Calculated properties

Within B2GP-PLYP-D3(BJ)//ωB97X-D3(BJ), gaseous Mg(tBu)2 (name: bis(tert-butyl)magnesium) (remark: not checked against measurements) is found to have a vertical ionization energy of 7.18 eV, an IE_ad of 6.77 eV, an adiabatic electron affinity of 0.39 eV and a vertical detachment energy (VDE) of the anion of 0.77 eV.

the reaction Ru(dmbd)(CO)3* → Ru(dmbd)(CO)2* + CO* on Ru(10-15) (dmbd: 2,3-dimethylbutadiene) was studied in harmonic transition-state theory on optB88-vdW//rev-vdW-DF2 (remark: the same calculation in rev-vdW-DF2 missed its lab check on barriers; a bond is so stretched that an adsorbate may be little more than its pieces; an earlier saddle may be higher; it probably has a faster way to split), where its log10 of the site-normalized backward rate constant in s⁻¹ at unit coverages, 300 °C equals 2.1.